crystal & space group & case & method & remark & phonon frequency (below which 50% of the heat is carried) [THz] & phonon mean free path (below which 50% of the heat is carried) [nm] \\
\hline
wurtzite AlN & P63mc & W on Al's site, charge +2, 1 unpaired electron, no free-carrier scattering, 1e20 defects/cm³, 300 K, relaxation-time approximation & r²SCAN + T-matrix and Boltzmann transport & this method missed its lab check on dopants that give free carriers; the defect's scattering is probably a little low; leaves out scattering by the defect's spin or reorientation; the force constants are rough & 6.9 & 38 \\
ZnInGaO$_{4}$ & R3m & K replacing In ($\mathrm{K_{In}}$), ordered model, q = -2, n$_{def}$ = 1×10²⁰ cm⁻³, T = 300 K, BTE-RTA without phonon-carrier scattering & HSE06 (partly with r²SCAN force constants) + T-matrix and Boltzmann transport & the same calculation in r2SCAN missed its lab check on dopants that give free carriers; the defect's scattering is probably a little low; the real, disordered material conducts heat much less well & 1.7 & 170 \\
α-Ga$_{2}$O$_{3}$ & - & Zn replacing Ga ($\mathrm{Zn_{Ga}}$), 300 K, defect conc. 1E20/cm3, q = +1, 2 unpaired e⁻, relaxation-time approx., excl. free-carrier scattering & HSE06 (partly with r²SCAN force constants) + T-matrix and Boltzmann transport & the same calculation in r2SCAN missed its lab check on dopants that give free carriers; the defect's scattering is probably a little low; leaves out scattering by the defect's spin or reorientation; the change in the bonds probably reaches beyond the atoms calculated & 2.4 & 51 \\
zincblende BN & - & La replacing B ($\mathrm{La_{B}}$), defects of charge +2 at 1×10²⁰ cm⁻³, 300 K, single-mode relaxation time approximation, no scattering by free electrons or holes & HSE06 (partly with r²SCAN force constants) + T-matrix and Boltzmann transport & the same calculation in r2SCAN missed its lab check on dopants that give free carriers; the defect's scattering is probably a little low; from a small supercell, whose images affect the defect strongly & 12 & 84 \\
4H-SiC & - & K replacing C ($\mathrm{K_{C}}$), 4H stacking, hexagonal C position, Q = +1, 2 unpaired electrons per defect, N$_{def}$ = 1·10²⁰ cm⁻³, RTA solution at 300 K without free-carrier scattering & PBEsol (partly with r²SCAN force constants) + T-matrix and Boltzmann transport & the same calculation in r2SCAN missed its lab check on dopants that give free carriers; the defect's scattering is probably a little low; leaves out scattering by the defect's spin or reorientation; from a small supercell, whose images affect the defect strongly; sensitive to a small gap between the defect's levels & 2.6 & 420 \\
ZnTe & F-43m & interstitial H, charge -1, no free-carrier scattering, 1e20 defects/cm³, 300 K, relaxation-time approximation & HSE06 (partly with r²SCAN force constants) + T-matrix and Boltzmann transport & the same calculation in r2SCAN missed its lab check on dopants that give free carriers; the defect's scattering is probably a little low; rough, as an atom is too loosely held to be harmonic & 1.1 & 54 \\